compound; case; functional; remark; result
pair of neutral W and Os atoms in vacuum; lowest-lying state found, central collision (b = 0), energy in the centre-of-mass frame; scalar-relativistic LDA; not checked against measurements; "closest-approach distance at 300 eV 0.981 angstrom; closest-approach distance at 1000 eV 0.760 angstrom; closest-approach distance at 3000 eV 0.579 angstrom"
pair of neutral Ga and Zr atoms in vacuum; lowest-lying state found, central collision (b = 0), energy in the centre-of-mass frame; scalar-relativistic ωB97M-V; not checked against measurements; "closest-approach distance at 1 eV 2.015 angstrom; closest-approach distance at 3 eV 1.863 angstrom; closest-approach distance at 10 eV 1.625 angstrom; closest-approach distance at 30 eV 1.368 angstrom; closest-approach distance at 100 eV 1.080 angstrom; closest-approach distance at 300 eV 0.831 angstrom"
an isolated pair of neutral Ti and La atoms; lowest electronic state found, head-on collision, by centre-of-mass energy; scalar-relativistic ωB97M-V; not checked against measurements; "closest-approach distance at 1000 eV 0.611 angstrom; closest-approach distance at 3000 eV 0.4338 angstrom"
pair of neutral Sc and Tl atoms in vacuum; lowest-lying state found, central collision (b = 0), energy in the centre-of-mass frame; scalar-relativistic PBE0; "not checked against measurements; lacks spin-orbit coupling, which matters here"; "closest-approach distance at 1 eV 2.210 angstrom; closest-approach distance at 3 eV 2.039 angstrom; closest-approach distance at 10 eV 1.757 angstrom; closest-approach distance at 30 eV 1.465 angstrom; closest-approach distance at 100 eV 1.147 angstrom"